Calculated properties

[r²SCAN] Ga3Ir2Sc [Cmcm]: unscreened Drude plasma frequency ħω_p = 4.60 eV, unscreened plasma energy (minimum over polarisation directions) = 3.80 eV, lowest plasmon energy ħω_pl = 14.77 eV, −ε1/ε2 at 633 nm = 0.13, percentage of solar radiation absorbed by an opaque slab = 43 %, fraction of daylight transmitted by a 10-nm-thick film = 27 %
[r2SCAN+rVV10] SnAuAgSe4 [Imma]: unscreened Drude plasma frequency ħω_p = 2.34 eV, unscreened plasma energy (minimum over polarisation directions) = 2.00 eV, lowest plasmon energy ħω_pl = 16.15 eV, percentage of solar radiation absorbed by an opaque slab = 62 %, fraction of daylight transmitted by a 10-nm-thick film = 53 %, width of the hyperbolic frequency range = 0.00 eV
[r²SCAN] AlCu2Pd6 [Fmmm]: unscreened Drude plasma frequency ħω_p = 6.03 eV, unscreened plasma energy (minimum over polarisation directions) = 5.91 eV, −ε1/ε2 at 633 nm = 0.56, percentage of solar radiation absorbed by an opaque slab = 34 %, fraction of daylight transmitted by a 10-nm-thick film = 29 %, width of the hyperbolic frequency range = 0.00 eV
[r²SCAN] Hf3Si [Pm-3m]: unscreened Drude plasma frequency ħω_p = 4.37 eV, lowest plasmon energy ħω_pl = 17.33 eV, −ε1/ε2 at 633 nm = 0.10, percentage of solar radiation absorbed by an opaque slab = 38 %, fraction of daylight transmitted by a 10-nm-thick film = 21 %, avg. Im ε_inter for λ from 800 to 2500 nm = 44
[r²SCAN] ErRhGe [Pnma]: unscreened Drude plasma frequency ħω_p = 3.08 eV, unscreened plasma energy (minimum over polarisation directions) = 2.60 eV, lowest plasmon energy ħω_pl = 16.38 eV, percentage of solar radiation absorbed by an opaque slab = 50 %, fraction of daylight transmitted by a 10-nm-thick film = 29 %, width of the hyperbolic frequency range = 0.00 eV
[r²SCAN] Zr5AuIn4 [P4/mmm]: unscreened Drude plasma frequency ħω_p = 4.11 eV, unscreened plasma energy (minimum over polarisation directions) = 2.78 eV, lowest plasmon energy ħω_pl = 14.20 eV, percentage of solar radiation absorbed by an opaque slab = 45 %, fraction of daylight transmitted by a 10-nm-thick film = 29 %, width of the hyperbolic frequency range = 0.00 eV
[r²SCAN] SnIn2ZnBa [Imm2]: unscreened Drude plasma frequency ħω_p = 3.90 eV, unscreened plasma energy (minimum over polarisation directions) = 2.37 eV, lowest plasmon energy ħω_pl = 10.61 eV, −ε1/ε2 at 633 nm = 0.07, percentage of solar radiation absorbed by an opaque slab = 37 %, fraction of daylight transmitted by a 10-nm-thick film = 20 %
[r²SCAN] InAu6Mg [I4/mmm]: unscreened Drude plasma frequency ħω_p = 7.72 eV, unscreened plasma energy (minimum over polarisation directions) = 7.14 eV, −ε1/ε2 at 633 nm = 1.4, percentage of solar radiation absorbed by an opaque slab = 22 %, fraction of daylight transmitted by a 10-nm-thick film = 37 %, width of the hyperbolic frequency range = 0.00 eV
[r²SCAN] Au6AgHf [C2/m]: unscreened Drude plasma frequency ħω_p = 4.83 eV, unscreened plasma energy (minimum over polarisation directions) = 4.45 eV, −ε1/ε2 at 633 nm = 0.14, percentage of solar radiation absorbed by an opaque slab = 39 %, fraction of daylight transmitted by a 10-nm-thick film = 25 %, width of the hyperbolic frequency range = 0.00 eV
[r²SCAN] Sn2MoNb4Si [I4/mcm]: unscreened Drude plasma frequency ħω_p = 2.98 eV, unscreened plasma energy (minimum over polarisation directions) = 2.67 eV, lowest plasmon energy ħω_pl = 19.43 eV, percentage of solar radiation absorbed by an opaque slab = 41 %, fraction of daylight transmitted by a 10-nm-thick film = 20 %, width of the hyperbolic frequency range = 0.00 eV
[r2SCAN+rVV10] BaLaSe2 [P63/mmc]: unscreened Drude plasma frequency ħω_p = 3.30 eV, unscreened plasma energy (minimum over polarisation directions) = 3.19 eV, lowest plasmon energy ħω_pl = 1.57 eV, width of the transparency window above the plasmon = 0.00 eV, percentage of solar radiation absorbed by an opaque slab = 67 %, fraction of daylight transmitted by a 10-nm-thick film = 83 %
[r²SCAN] InLa2F2 [I4/mmm]: unscreened Drude plasma frequency ħω_p = 2.82 eV, unscreened plasma energy (minimum over polarisation directions) = 1.14 eV, lowest plasmon energy ħω_pl = 7.42 eV, percentage of solar radiation absorbed by an opaque slab = 61 %, fraction of daylight transmitted by a 10-nm-thick film = 42 %, width of the hyperbolic frequency range = 0.33 eV